Computed values

When a Zn atom (neighbours O at 2.00, 2.05, 2.12, 2.19 and 2.33 Å; H at 1.67 Å; nearest metal Ga at 2.82 Å; 1.67 Å from the defect) at interstitial H (charge -1; as H on metal; nearest metals Zn at 1.7 Å, Ga at 1.8 Å, Zn at 2.2 Å, Ga at 2.9 Å and Ga at 3.1 Å) in amorphous InGaZnO4 of low density (5.53 g/cm³) is calculated with r²SCAN (remark: such values missed their lab check; a learned potential made the glass; usually not the lowest form at this charge; the sign means little, as η is near 1), the ⁶⁷Zn quadrupole coupling constant (C_Q) is -14.1 MHz and the EFG asymmetry parameter η is 1. When a Zn atom (bonded to 4 O at 1.94 to 2.00 Å) (the higher in coupling of 2 such) in amorphous multicomponent oxide with In, Ga and Zn cations in a mole ratio of 3:1:2 (defect-free, quenched sample 2) is calculated with r²SCAN (remark: such values missed their lab check; a learned potential made the glass), the ⁶⁷Zn quadrupole coupling constant (C_Q) is 30.2 MHz and the EFG asymmetry parameter η is 0.22.